Calculated properties

NaIH6 (space group R-3m) | PBEsol | formation energy 0.68 eV/atom
Cu1 Ga1 Mg1 Sr1 (space group #160) | PBEsol | formation energy -0.19 eV/atom
Pt2 Si2 Yb1 (space group #139) | r2SCAN (remark: doubtful) | formation energy -1.02 eV/atom
ordered Y2Al0.5Ga0.5Si2 (space group #12) | AM05 | formation energy -0.79 eV/atom